Computed values

Q: What does RPA on RPBE's orbitals, for r2SCAN+rVV10's lowest face give for Ba2HfO4 in I4/mmm?
A: The RPA surface energy is 0.64 J m⁻².

Q: What does RPA on RPBE's orbitals, for r2SCAN's lowest face give for CaYSi2 in #38?
A: The RPA surface energy is 0.95 J m⁻².

Q: What does RPA on RPBE's orbitals, for r2SCAN+rVV10's lowest face give for L12 Cu3Ag in Pm-3m?
A: The RPA surface energy is 1.53 J m⁻².

Q: What does RPA on RPBE's orbitals, for r2SCAN+rVV10's lowest face give for rock-salt PbSe in Fm-3m?
A: The RPA surface energy is 0.40 J m⁻².

Task: estimate the RPA on RPBE's orbitals, for r2SCAN+rVV10's lowest face result for Cu3Sb (tricopper antimonide) in #194.
Answer: RPA surface energy 0.77 J m⁻²

Task: estimate the RPA on RPBE's orbitals, for r2SCAN's lowest face result for cubic double perovskite Sr2AlSbO6.
Answer: RPA surface energy 1.47 J m⁻²

Q: What does RPA on RPBE's orbitals, for r2SCAN's lowest face give for zinc-blende BeS in F-43m?
A: The RPA surface energy is 0.80 J m⁻².

Task: estimate the RPA on RPBE's orbitals, for r2SCAN's lowest face result for NiAlGe in F-43m.
Answer: RPA surface energy 1.55 J m⁻²

Q: What does RPA on RPBE's orbitals, for r2SCAN+rVV10's lowest face give for NaTaN2 in #166?
A: The RPA surface energy is 0.99 J m⁻².

Q: What does RPA on RPBE's orbitals, for r2SCAN's lowest face give for VW in Pm-3m?
A: The RPA surface energy is 3.26 J m⁻².

Task: estimate the RPA on RPBE's orbitals, for r2SCAN's lowest face result for TaZn2Ga in #123.
Answer: RPA surface energy 1.81 J m⁻²

Q: What does RPA on RPBE's orbitals, for r2SCAN+rVV10's lowest face give for simple hexagonal tin?
A: The RPA surface energy is 0.59 J m⁻².